Formula  Space group  Functional  Electronic contribution to the dielectric constant from r2SCAN
rhombohedral Sr<sub>6</sub>ScAl(BO<sub>3</sub>)<sub>6</sub>  R-3, #148  r2SCAN meta-GGA  3.07